Computed values

Sn2Pb2S3Te (space group P-1), (1 0 0) facet, 20.7 Å slab by r²SCAN+rVV10 (remark: doubtful: the cells may differ in a second way, such as a distortion that only some of them made, so their differences needn't come from the stated change) -> E_surf 0.5 J m⁻²
nickel trifluoride (NiF3) (space group R-3), (11-20) facet, 9.6 Å slab by r2SCAN (remark: doubtful: the cells may be in different spin or electronic states, so their differences needn't come from the stated change) -> E_surf 0.9 J m⁻²
BiCuBa (space group I41md), (1 1 0) facet, 10.0 Å slab by r²SCAN+SOC (remark: doubtful: it includes the strain energy of another functional's geometry) -> E_surf 0.5 J m⁻²
calcium zirconium oxide (CaZrO3) (space group R-3), (10-11) facet, 9.2 Å slab by PBEsol -> E_surf 1.3 J m⁻²